Simulation summary

[harmonic transition-state theory on RPBE//rev-vdW-DF2] Ir(100): Ir(C2H4)2(acac)* -> Ir(C2H4)2* + acac*, acac: acetylacetonate (remark: it probably has a faster way to split; DFT didn't follow the whole path): log10 of the rate constant of the forward reaction in s⁻¹ at 200 °C = 11.5, log10 of the rate constant of the forward reaction in s⁻¹ at 300 °C = 11.9, log10 of the rate constant of the forward reaction in s⁻¹ at 400 °C = 12.1, log10 of the reactive sticking coefficient at 300 °C = -2.0
[harmonic transition-state theory on r2SCAN+rVV10//rev-vdW-DF2] CH3CH2OH* + O* → CH3CH2O* + OH* over Ru(0001) at an O precoverage of 9.8 per nm², slab cell with a surface area of 1.02 nm² (remark: the same calculation in rev-vdW-DF2 missed its lab check on clean surfaces' barriers; a lower minimum lies just before the saddle): log10 of the site-normalized forward rate constant in s⁻¹ at unit coverages, 200 °C = 10.6, log10 of the site-normalized forward rate constant in s⁻¹ at unit coverages, 300 °C = 10.9, log10 of the site-normalized forward rate constant in s⁻¹ at unit coverages, 400 °C = 11.2
[harmonic transition-state theory on optB88-vdW//rev-vdW-DF2] reaction Rh(CH2CHCHCH2)(Cp)* + O* → Rh(CH2CHCHCH2)* + cyclo[CH(O)CHCHCHCH]* on Rh(111) precovered with 10.2 O per nm², slab cell with a surface area of 1.57 nm² (remark: the same calculation in rev-vdW-DF2 missed its lab check on clean surfaces' barriers; an adsorbate's ring lies on the surface, and has nearly left its metal; the barrier may be too high, as the path starts above the reactants' lowest state; the barrier may be too low, as DFT didn't follow the whole path; DFT didn't follow the whole path; may be too fast, as any rise to the separated fragments isn't counted): log10 of the site-normalized forward rate constant in s⁻¹ at unit coverages, 200 °C = -5.7, log10 of the site-normalized forward rate constant in s⁻¹ at unit coverages, 300 °C = -2.3, log10 of the site-normalized forward rate constant in s⁻¹ at unit coverages, 400 °C = 0.0
[harmonic transition-state theory on RPBE//rev-vdW-DF2] MoOCl4* dissociation to MoCl4* + O* on Al/Mo(321) with 5.4 Al atoms/nm², slab cell with a surface area of 1.11 nm² (remark: an adsorbed state may be short-lived; it may split as it lands; may be too fast, as any rise to the separated fragments isn't counted): log10 of the rate constant of the forward reaction in s⁻¹ at 200 °C = 11.0, log10 of the rate constant of the forward reaction in s⁻¹ at 300 °C = 11.3, log10 of the rate constant of the forward reaction in s⁻¹ at 400 °C = 11.4